| compound | symmetry | functional | atomic volume [Å^3/atom] |
|---|---|---|---|
| ZnLi₂SiTe₄ | I-42m | HSE06 | 28.9 |